Computed values

Q: What does r2SCAN meta-GGA give for Ba4SrAu2S7O in Cm (+1.5% biaxial strain in the (100) plane) (remark: without LO-TO splitting)?
A: The highest phonon wavenumber at q = 0 (without LO–TO splitting) is 482 cm^-1.

Q: What does r2SCAN meta-GGA give for ordered GaAs0.8Sb0.2 in R3m (on the lattice of In5As4Sb) (remark: without LO-TO splitting)?
A: The highest phonon wavenumber at q = 0 (without LO–TO splitting) is 207 cm^-1.

Task: estimate the GGA-PBEsol result for RhBiSe in P213 (at 10 GPa) (remark: without LO-TO splitting).
Answer: highest phonon wavenumber at q = 0 (without LO–TO splitting) 261 cm^-1

Task: estimate the GGA-PBEsol result for PdAuCoSn2 in P3m1 (remark: without LO-TO splitting).
Answer: highest phonon wavenumber at q = 0 (without LO–TO splitting) 218 cm^-1

Q: What does GGA-PBEsol give for Sr2AlTaO6 (strontium aluminum tantalate) in R-3 (on the lattice of Ca2AlTaO6) (remark: without LO-TO splitting)?
A: The highest phonon wavenumber at q = 0 (without LO–TO splitting) is 917 cm^-1.

Task: estimate the GGA-PBEsol result for Cs4KCuO2S in P4/mmm (remark: without LO-TO splitting).
Answer: highest phonon wavenumber at q = 0 (without LO–TO splitting) 624 cm^-1

Q: What does PET-OMAD-S (machine-learned potential) give for intermetallic MgNiAl2 in Cmcm (remark: without LO-TO splitting)?
A: The highest phonon wavenumber at q = 0 (without LO–TO splitting) is 336 cm^-1.

Task: estimate the PET-OMAD-S (machine-learned potential) result for Zr3NbN4 (zirconium niobium nitride) in Pm-3m (remark: without LO-TO splitting).
Answer: highest phonon wavenumber at q = 0 (without LO–TO splitting) 502 cm^-1

Task: estimate the MACE-MPA-0 (machine-learned potential) result for Sr2TaO4 in I4/mmm (at 2 GPa) (remark: without LO-TO splitting).
Answer: highest phonon wavenumber at q = 0 (without LO–TO splitting) 595 cm^-1

Q: What does HSE06 hybrid DFT give for CuScTe2 (copper scandium telluride) in R3m (remark: without LO-TO splitting)?
A: The highest phonon wavenumber at q = 0 (without LO–TO splitting) is 295 cm^-1.

Q: What does GGA-PBEsol give for BaCu2HfTe4 (barium copper hafnium telluride) in I222 (remark: without LO-TO splitting)?
A: The highest phonon wavenumber at q = 0 (without LO–TO splitting) is 240 cm^-1.

Task: estimate the GGA-PBEsol result for ordered Hf0.5Zr0.5B in Amm2 (remark: without LO-TO splitting).
Answer: highest phonon wavenumber at q = 0 (without LO–TO splitting) 637 cm^-1

Q: What does PET-OMAD-S (machine-learned potential) give for Bi2Ti4O11 in C2/m (remark: without LO-TO splitting)?
A: The highest phonon wavenumber at q = 0 (without LO–TO splitting) is 862 cm^-1.

Task: estimate the MACE-MPA-0 (machine-learned potential) result for intermetallic LaNiCuGa in R3m (-1.5% uniaxial strain along [1-100]) (remark: without LO-TO splitting).
Answer: highest phonon wavenumber at q = 0 (without LO–TO splitting) 211 cm^-1

Task: estimate the GGA-PBEsol result for TiSiC2 in R3m (+2% biaxial strain in the (0001) plane) (remark: without LO-TO splitting).
Answer: highest phonon wavenumber at q = 0 (without LO–TO splitting) 793 cm^-1

Q: What does GGA-PBEsol give for Ti2VMoC4 (titanium vanadium molybdenum carbide) in P2/m (remark: without LO-TO splitting)?
A: The highest phonon wavenumber at q = 0 (without LO–TO splitting) is 763 cm^-1.